Simulation summary

With PBEsol, we obtain for ZrIrP (#189) a volume of 15.2 Å³ per atom.